DFT results

Ga2Al3N4P [R3m], C substituting for N (site 3 of 4), 1 in 12 / PBEsol (remark: doubtful: it relaxed to a cell whose proportions differ from the given one's by over 8%) / substitution energy: 1.74 eV
SrSn2Te3 [C2/m], (010) face, 20.5-Å-thick slab / HISS (remark: doubtful: it includes the strain energy of another functional's geometry) / γ_surf: 0.44 J/m2
ilmenite CoMnO3, neutral missing Mn atom (v(Mn)), 40-site supercell, all Δμ = 0 relative to the elemental phases / r2SCAN+rVV10 (remark: doubtful: it includes the strain energy of another functional's geometry) / E_f: 6.42 eV
SnGe8Si3 [Pmm2], neutral missing Ge atom (v(Ge)) (site 6 of 8), 24-site supercell, all Δμ = 0 relative to the elemental phases / SOGGA11 / E_f: 1.07 eV